Calculated properties

Q: What does DFT (r2SCAN) give for TaMo3W4B4 (space group Amm2)?
A: The average bond length from Mo to its 15 closest atoms is 2.781 Å.